Calculated properties

With B3LYP-D4/C-PCM with no outer waters, we obtain for the [TeO(HO<sub>2</sub>)<sub>2</sub>(OH)<sub>3</sub>]⁻ anion in water (octahedral, singlet, ligand bound by 2 O, protonated at O ×2; ligand, in any protonation state: peroxide) a shortest Te–O(ligand) bond length of 2.074 angstrom, a longest bond length from Te to the ligand's O of 2.081 Å, a Te–O distance (terminal oxo) of 1.865 angstrom, a shortest tellurium–hydroxide bond length of 1.982 angstrom and a max. tellurium–hydroxide bond length r(Te–OH) of 1.988 angstrom.